Compound & Space group & Case & Theory & Remark & Result \\
\hline
gaseous ZrEt & - & name: ethylzirconium & r²SCAN-D4//ωB97X-D3(BJ) & not checked against measurements; a ground state's spin is unsure & IE_v 6.01 eV; adiabatic ionisation energy to the rearranged cation 5.71 eV; vertical EA 0.62 eV; EA (adiabatic) 0.69 eV \\
4H-SiC(0001) surface whose top silicon atoms each carry one chemisorbed OH & - & C atom (bonded to 3 H and O; one of 4 alike) of intact adsorbed Hf(OMe)4, coverage 1.02 per nm² & r²SCAN ΔSCF on r²SCAN+rVV10 geometries & its lab check passed, but had no case like this; an idealized termination & C 1s core-electron binding energy (CEBE) from the adsorbate-free substrate's vacuum level on a scale anchored to one measured line 290.57 eV; C 1s core-level shift with respect to the substrate line 2.91 eV; initial-state contribution to the C 1s core-level shift relative to the substrate peak 0.76 eV; C 1s XPS shift due to final-state effects, measured from the substrate's own peak 2.15 eV \\
cubic C & Fd-3m, no. 227 & substitutional La impurity & DD-RSH-CAM & not converged with the cell's size; this method missed its lab check on levels & zero-phonon line energy E_ZPL for capture of a hole by the defect with charge -1 2.91 eV; Franck–Condon shift for hole capture at charge -1 0.35 eV; ⟨ħω⟩ (h⁺ capture, initial q = -1) 66 meV; S (Huang–Rhys, lower bound) for h⁺ capture at q = -1 5.4; crossing-point barrier for nonradiative multiphonon hole capture by the center in charge state -1 4.65 eV; emission peak energy for radiative hole capture in charge state -1 2.56 eV \\
Si0.5Ge0.5(100)-(2×1), with one H on each dimer atom & - & etch step H2O2(g) → H2O (near the surface, with no covalent bond to it) + O (on its neighbour Si and a further Si), with the surface's Si-Si parted (the first reaction of H2O2 near the Ge-Si back bond of (*Si)2(*SiH)GeH), at a site where one Si atom starts bonded to Si at 2.35, Ge at 2.38, Ge at 2.40, Ge at 2.41 Å, 1.22 nm² cell & rev-vdW-DF2//r²SCAN+rVV10 & not checked against measurements; one random arrangement of the alloy & adsorption energy E_ads prior to reaction, with negative values for exothermic adsorption -0.27 eV; energy change from the separated reactants to the product -4.76 eV \\
bare NiAl(110) & - & intact adsorbed EtOH, coverage 1.08 per nm² & r²SCAN on r²SCAN+rVV10 geometries & - & electron work function (EWF) with adsorbate 3.61 eV \\
tetragonal Ru2Al3 & I4/mmm, no. 139 & Os2Al3-type structure, in tension along [100], other stresses relaxed & r²SCAN & - & transverse strain along [010] at 13.8% tensile strain -3.8 %; transverse strain along [010] at 15% tensile strain -4.5 % \\
HfZrO4 & Pc & N on O's site next to a vacancy of O, polar orthorhombic phase, Hf and Zr in alternate (001) planes, charge 0, spin 1/2, on the O site with 1 Hf and 2 Zr at a mean 2.11 Å and the O site with 2 Hf and 2 Zr at a mean 2.19 Å, about C1 symmetry, nucleus: Hf with 5 O at 2.08 to 2.19 Å and 1 N at 2.13 Å, 3.93 Å from the atom with the most spin & HSE & the isotropic part lacks core polarization & ¹⁷⁷Hf Fermi contact hyperfine interaction 55.4 MHz; axial part (A∥ − A_iso)/2 of the ¹⁷⁷Hf hyperfine tensor 6.75 MHz \\
GaN(0001) surface with hydrogen adatoms & - & reaction H* + H* → H2(g) (recombinative desorption) at two neighbouring top atoms (In-H and Ga-H), H on three top atoms in four, 1.05 nm² cell & RPBE//r²SCAN+rVV10 & r2SCAN+rVV10 missed its lab check on barriers & activation energy Ea 1.27 eV; reverse barrier from the adsorbed products 0.20 eV; effective energy barrier including the desorption step (largest climb from any state to any later state) 1.27 eV \\
SiO2(101) (α-cristobalite, 4.9 single silanols/nm²) & - & band of the C-H stretch of CH bonded to two C and Hf (5 modes per cell) at the reacting site after the step O-Hf(C5H5)(NMe2)2* → O-HfH(C5H5)(NMe2)* + MeN=CH2 (earlier: HfCp(NMe2)3 binds at O-H and loses NMe2 as HNMe2), 1.6 nm² cell & r²SCAN+rVV10 & not checked against measurements; the product may have lower forms & out-of-plane IR intensity per cell 2.2 km/mol \\
clean TiN(100) & - & reaction [C4H9S]* + RuCp2 → C5H5* + [C4H9S]Ru(C5H5) (RuCp2 = bis(cyclopentadienyl)ruthenium) at a full inhibitor layer of butanethiol (bound by BuSH → C4H9S* + ½ H2; 5.6 per nm²), 1.78 nm² cell, gas at 10 Pa & transition-state theory on rev-vdW-DF2//r²SCAN+rVV10 & not checked against measurements; from a constrained structure, not a true saddle; the reference layer relaxed to a lower form; with estimated vibrations & log10 of the first-order rate constant for reaction of the adsorbed species, in s⁻¹, at 250 °C -55.5 \\
cubic Ir & Fm-3m, no. 225 & substitutional Pt impurity & r²SCAN & - & ΔV_rel, 216-site supercell 1.1 Å^3; distance from the point-defect atom to the closest iridium atom 2.74 Å; Bader charge of the Pt defect atom -0.17 e \\
a 5-atom Ru cluster on monolayer WSe2 & - & lowest flat-lying form & r²SCAN+rVV10 & - & minimum Ru–Ru distance within the cluster 2.25 Å; closest contact with a surface Se atom 2.36 Å; net atomic charge summed over the cluster, Bader method 0.38 e; ms of the cluster (Hirshfeld, net) 0.1 μB; binding energy of the cluster to the surface, relative to the free cluster in the same frozen geometry (positive if bound) 3.38 eV \\
HfO2 in the tetragonal P42/nmc structure with Cd replacing 3.12% of the cations, charge-balanced by vacancies on 1.56% of the O sites & - & stress-free, one quasi-random Hf31CdO63 cell & GGA-PBEsol & not checked against measurements; the tetragonal cell is distorted, and is tetragonal only on average; the cell is held, and may deform if free; the atoms moved further after the cell was relaxed, which leaves some stress & direction-averaged optical permittivity 5.14 \\
β-phase Si3N4(10-10) with 4.5 NH2 and 4.5 NH per square nanometre and NH3 adsorbed on it & - & coverage 0.76 per nm², intact & ωB97M-V//r²SCAN+rVV10 & not checked against measurements & adsorption energy, negative when adsorption is favourable -0.38 eV \\
hydrogen-terminated Si(111) surface & - & reaction SiH3(g) + H* → SiH4(g) (abstraction by a radical) at a surface Si atom, 1.15 nm² cell & HSE06-D3(BJ)//r²SCAN+rVV10 with a ωB97M-V cluster correction & not checked against measurements & binding energy of the reactant to the surface (negative if bound) -0.18 eV; net energy change from isolated reactants to isolated products -0.58 eV; ΔE_rxn from separated reactants to products still adsorbed on the surface -0.77 eV; desorption energy of the gas-phase product 0.19 eV \\
LiNbO3-type LiTaO3 & - & Ru dopant on a Li site & r²SCAN with HSE06 band edges & - & zero-phonon line energy E_ZPL for capture of an electron by the defect with charge +3 2.85 eV; E_rel (e⁻ capture at q = +3) 0.83 eV; mean phonon energy ħω for electron capture at q = +3 72 meV; lower bound on the Huang–Rhys factor S for electron capture in charge state +3 11.5; classical electron capture barrier ΔEb (initial charge +3) 1.24 eV; FWHM at 300 K of the luminescence from electron capture by a centre of charge +3 0.61 eV \\